RPBE//rev-vdW-DF2 run on Ti(CH3CH(CH3)OH)N adsorbed on N/Ti-terminated TiN(100) (remark: the same calculation in rev-vdW-DF2 missed its lab check) finished: formation energy relative to Ti(s), CH4(g), H2O(g), NH3(g) and H2(g) = 3.43 eV
r²SCAN+rVV10//rev-vdW-DF2 run on adsorbed cyclo-C(CH2CH3)(O)CHCHCHCH on the (0001) surface of cobalt (remark: the same calculation in rev-vdW-DF2 missed its lab check) finished: formation energy (gas-phase references: CH4, H2O, H2) = 6.44 eV
RPBE//rev-vdW-DF2 run on CHC on I-precovered Ru(0001) (5.9 I/nm²), A = 1.02 nm² (remark: the same calculation in rev-vdW-DF2 missed its lab check on clean surfaces) finished: formation energy with CH4(g) and H2(g) as reference states = 3.89 eV, ΔΔE_ads vs. clean surface (positive = weaker binding) = 1.31 eV
rev-vdW-DF2 run on TaCp adsorbed on N-terminated ε-TaN(10-11) (remark: this method missed its lab check) finished: formation energy (reference species: Ta(s), CH4(g), H2(g)) = 3.93 eV